DFT results

| compound | case | method | remark | harmonic wavenumber [cm^-1] |
|---|---|---|---|---|
| clean Cu(111) | band of the C-C stretch of CH bonded to two C and Cu (mixed with the C-C stretch of CH bonded to two C; the lower in wavenumber of 2 such; one mode per cell) at the reacting site after the step RuCp2 → Ru(C5H5)* + C5H5*, 0.9 nm² cell | DFT (PBEsol) | such values missed their lab check in r2SCAN+rVV10; the product may have lower forms | 1067 |